First-principles data

compound; symmetry; case; theory; remark; result
amorphous In-Ga-Zn oxide (In:Ga:Zn = 10:1:1); -; "O atom (bonded to 3 In and 1 Zn; 3.25 Å from the defect) at an O vacancy holding two H (charge 0; as two H on metals; the missing O was bonded to 2 In and 1 Ga; nearest metals In at 1.8 Å, In at 2.1 Å, Ga at 2.9 Å, In at 3.2 Å and In at 3.5 Å)"; DFT-r2SCAN; "not checked against measurements; a learned potential made the glass; with the core hole its sign may differ"; "initial-state contribution to the O 1s binding energy shift from the average over O atoms in the defect-free film 0.14 eV; initial-state O 1s core-level binding energy shift relative to the same atom in the defect-free structure 0.11 eV"
In adatom on Pt(111); -; -; RPBE; the same calculation in r2SCAN+rVV10 missed its lab check on metal adatoms; atomic adsorption energy with respect to the isolated atom (negative means binding) -3.261 eV
the aqueous oxidation of the Ge-Si bond of Ge(SiH3)3-SiH3 (a cluster model of SiGe) by H2O2 with F⁻; -; 3 further explicit waters, etchant at 1 mol/L, its parts already together, multistep oxidation; r2SCAN-D4/SMD//B3LYP-D4; "this method missed its lab check; the change with temperature is unreliable; ωB97M-V's barriers for Ge and SiGe are far above those from measured etch rates"; log10 of the pseudo-first-order Eyring rate constant per bond in s⁻¹ at 80 °C and 1 mol/L preassociated etchant 3.2
interstitial S in the subsurface of Si-terminated IrSi(011); -; axes b < a < c, 1.3 S atoms/nm², most stable site up to 2.15 Å deep; r2SCAN+rVV10 on rescaled rev-vdW-DF2 geometries; "the same calculation in rev-vdW-DF2 missed its lab check on pure metals; metastable, as a structure with a displaced host atom lies over 1 eV lower"; "sulfur absorption energy from H₂S gas with release of H₂ gas (positive = endothermic) 2.81 eV; ΔE vs. S(ads) 4.09 eV"
am-Ga₂O₃; -; "O atom (bonded to 3 Ga; 3.83 Å from the defect) at interstitial H (charge -1; as H on metal; nearest metals Ga at 1.6 Å, Ga at 1.8 Å, Ga at 3.3 Å, Ga at 3.3 Å and Ga at 3.4 Å)"; DFT-r2SCAN; "not checked against measurements; a learned potential made the glass; usually not the lowest form at this charge; without the cell's charged background, about 0.2 eV higher per unit of positive charge; with the core hole its sign may differ"; "initial-state contribution to the O 1s binding energy shift from the average over O atoms in the defect-free film 0.36 eV; initial-state O 1s core-level binding energy shift relative to the same atom in the defect-free structure -0.11 eV"
monoclinic ZrO2; P21/c; C on O's site next to Mg on Zr's site, charge -1, spin 1/2, on the O site with 3 Zr at a mean 2.09 Å, about C1 symmetry, nucleus: O with 4 Zr at 2.15 to 2.29 Å, 4.77 Å from the atom with the most spin; PBEsol on HSE06 geometries; this charge is never the stable one; "isotropic part of the ¹⁷O hyperfine tensor -4.42 MHz; A_dip(¹⁷O) (A∥ = A_iso + 2A_dip) -1.26 MHz; e²qQ/h for ¹⁷O -0.53 MHz; net spin within the atom's Voronoi cell 0.008 electrons"
HfZrO4; Pc; Si on Hf's site next to Si on Hf's site, polar orthorhombic phase, Hf and Zr in alternate (001) planes, charge -1, spin 1/2, about C1 symmetry; r2SCAN on HSE06 geometries; this charge is never the stable one; "net spin magnetization summed over all Hf sites 0.13 electrons; net spin magnetization summed over all O sites 0.27 electrons; net spin magnetization summed over all Si sites 0.00 electrons; net spin magnetization summed over all Zr sites 0.60 electrons"
reaction Hf(N(CH3)2)3(Cp)* → Hf(N(CH3)2)2(Cp)* + N(CH3)2* on Si-terminated HfSi(210) (axes b < c < a); -; -; RPBE//rev-vdW-DF2; this method puts whole depositions too far uphill; reaction energy relative to isolated adsorbed species, without coadsorbate interactions -1.14 eV
(CH₃)₂NNH₂* dissociation into N(CH₃)₂* and NH₂* on Ir(111) with 7.8 preadsorbed CO per nm²; -; cell cross-section 1.03 nm^2; optB88-vdW//rev-vdW-DF2; "the same calculation in rev-vdW-DF2 missed its lab check on clean surfaces' barriers; the layer rearranges into a higher form than its reference, and a lower one may exist"; "activation energy (E_a) relative to the adsorbed reactant state 0.75 eV; transition-state destabilisation relative to the clean surface, both energies referenced to the gas (positive = less stable) 1.26 eV"
rutile SnO2; P42/mnm; Ni on Sn's site, in its lowest form at each charge; DFT-r2SCAN; "the spin is unsure; the supercell may bias an open shell's anisotropy; not checked against measurements"; "lowest eigenvalue of the elastic dipole tensor in charge state -1, with the Fermi level at the VBM (positive for lattice expansion) -6.6 eV; elastic dipole tensor, middle principal component, q = -1, E_F at VBM, positive if the defect expands the lattice -5.4 eV; elastic dipole tensor, max. principal value (q = -1, E_F at VBM, > 0 for expansion) -4.6 eV"
the gas-phase dissociative ionization e⁻ + PtHMe(cod) → PtMe(cod)⁺ + H + 2 e⁻; -; cod: 1,5-cyclooctadiene; PBE0-D3(BJ)//ωB97X-D3(BJ); not checked against measurements; E_th (thermochemical, 0 K) 9.24 eV
low quartz (silicon dioxide); -; S-for-O substitution neighboring a Zr-for-Si substitution, charge-state-specific ground-state geometry; DFT-HSE06; not checked against measurements; "donor level (+/0) above E_v 2.12 eV; pressure derivative of the (+1/0) level position above the valence-band maximum 136 meV/GPa; pressure coefficient of the energy separation from the (+1/0) level up to the CBM -30 meV/GPa"
hexagonal lanthana; No. 164; Y-for-La substitution neighboring a H interstitial, charge 0, spin 1/2, about Cs symmetry, nucleus: O with 4 La at 2.36 to 2.44 Å and 1 H at 2.45 Å, 2.45 Å from the atom with the most spin, mean of 2 alike; PBEsol on HSE06 geometries; this charge is never the stable one; "isotropic part of the ¹⁷O hyperfine tensor -7.81 MHz; A_dip(¹⁷O) (A∥ = A_iso + 2A_dip) -10.7 MHz; e²qQ/h for ¹⁷O -0.52 MHz; net spin within the atom's Voronoi cell 0.066 electrons"
ZrSiO4; I41/amd; La on Zr's site, charge +1, spin 1, about C1 symmetry, nucleus: Si with 4 O at 1.60 to 1.65 Å, 1.65 Å from the atom with the most spin; DFT-HSE06; "the defect's images may have set the spin's place; the isotropic part lacks core polarization"; "isotropic part of the ²⁹Si hyperfine tensor 12.4 MHz; ²⁹Si dipolar hyperfine coupling T (A∥ = a_iso + 2T) -0.55 MHz"
non-crystalline In–Ga–Zn oxide with [In]:[Ga]:[Zn] = 3:1:2; -; "O atom (bonded to 4 In; 2.75 Å from the defect) at an O vacancy with one H 3.3 Å away (charge -1; as H on metal; the missing O was bonded to 3 In and 1 Zn; the metals nearest to the vacant site are In at 1.7 Å, In at 2.1 Å, In at 2.5 Å, In at 2.7 Å and Zn at 3.7 Å)"; LAK on r2SCAN geometries; "such values missed their lab check; a learned potential made the glass; it may ionize in a larger cell; metals trap two of the electrons, and in HSE06 such forms are almost never as stable as charge +1"; electric quadrupole coupling constant C_Q of the O-17 nucleus 2.55 MHz
an extra Fe atom in hydrogenated amorphous silicon carbonitride (SiCN:H) with 39% H; -; charge +3, mean over cells' lowest sites; DFT-r2SCAN; "the glass is a bond-switching model; charge or spin leaves the guest in some cells; an electronic state is unsure"; "Bader effective charge of Fe, positive for electron loss 1.32 e; total magnetization 4 μ_B"
SiH₂F(a) → SiHF(a) + H(a) on CoSi₂(110)-Co/Si; -; -; harmonic transition-state theory on r2SCAN+rVV10//rev-vdW-DF2; the same calculation in rev-vdW-DF2 missed its lab check on barriers; "log10 of the rate constant of the forward reaction in s⁻¹ at 200 °C 12.0; log10 of the rate constant of the forward reaction in s⁻¹ at 300 °C 12.2; log10 of the rate constant of the forward reaction in s⁻¹ at 400 °C 12.4; log₁₀(k_−1/s⁻¹), reverse step, per site with θ = 1 for each reacting adsorbate, T = 300 °C 12.0"
a free-standing (100) film of 6 cation layers cut from rutile (P42/mnm) TiO2; -; 2×2 cell, with 1 × (3 O replaced by 2 N) on each face per 54 Å² cell; one-shot HSE06 on r2SCAN+rVV10 orbitals and geometries; "this method missed its lab check; the k-mesh can miss a band edge"; "bulk-referenced IP of the surface with the higher vacuum energy 8.08 eV; ionization energy from the bulk VBM at the surface with the lower vacuum level 8.03 eV"
bimolecular gas-phase addition step BCl₃ + WOF₄ → W(BCl₂O)ClF₄; -; -; CCSD(T)//ωB97X-D3(BJ); not checked against measurements; Δ_rH(298 K) -32.5 kJ mol⁻¹
non-crystalline In–Ga–Zn oxide with [In]:[Ga]:[Zn] = 1:2:1; -; "In atom (bonded to 6 O; 2.21 Å from the defect) at an O vacancy (charge +2; the missing O was bonded to 1 In, 2 Ga and 1 Zn; nearest metals In at 2.2 Å, Ga at 2.3 Å, Ga at 2.3 Å, Zn at 2.4 Å and Ga at 3.2 Å)"; DFT-r2SCAN; "such values missed their lab check, which had only other elements; a learned potential made the glass; includes a lasting rearrangement of the glass"; "¹¹⁵In quadrupole coupling C_Q (eQV_zz/h) 162 MHz; asymmetry η_Q of the quadrupole coupling tensor 0.80"
lattice diffusion of La in fcc Rh; -; -; DFT-PBEsol; the same calculation in r2SCAN missed its lab check; activation energy for diffusion (including any defect formation energy) 3.06 eV
Ga-Zn-O in the amorphous phase (Ga:Zn at. ratio 5:1); -; "O atom (neighbours Ga at 1.87 Å (which has 3 O), Ga at 1.90 Å (5 O), Zn at 1.94 Å (3 O); 2.88 Å from the defect) at an O vacancy with one H 2.9 Å away (charge 0; as H on metal; the missing O was bonded to 3 Ga; the metals nearest to the vacant site are Ga at 1.7 Å, Ga at 1.8 Å, Ga at 2.2 Å, Ga at 3.4 Å and Ga at 3.4 Å)"; DFT-r2SCAN; "not checked against measurements; a learned potential made the glass; this form is never the stable one in HSE06"; "¹⁷O Fermi contact term -71.0 MHz; ¹⁷O hyperfine tensor eigenvalue closest to zero -56.0 MHz; intermediate-magnitude principal value of the ¹⁷O hyperfine tensor -56.0 MHz; principal ¹⁷O HFCC (largest in magnitude) -101 MHz"
zinc-blende SiGe; F-43m; Zn on Si's site, an ordered alloy, charge 0, spin 1, about C3v symmetry, nucleus: Ge with 4 Si at 2.40 to 2.41 Å, 3.91 Å from the atom with the most spin, mean of 6 alike; DFT-HSE06; "probably depends on the cell's size; the isotropic part lacks core polarization"; "isotropic component of the germanium-73 hyperfine tensor -1.04 MHz; ⁷³Ge axial hyperfine parameter b (defined by A∥ = a + 2b) -0.96 MHz"
hydroxylated monoclinic HfO2(-111), with 2.3 terminal OH and 2.3 bridging OH per nm²; -; band of the antisymmetric C-H stretch of CH3 bonded to In (4 modes per cell) at the reacting site after the step O-H* + InMe3 → O-InMe2* + CH4, 1.3 nm² cell; r2SCAN+rVV10; "such values missed their lab check in r2SCAN+rVV10; noisy force constants; the product may have lower forms"; "intensity-weighted centroid of the harmonic frequencies 3108 cm⁻¹; Morse-corrected vibrational frequency 2980 cm⁻¹; harmonic wavenumber ν̃ of the deuterated analogue (D instead of H) 2297 cm⁻¹"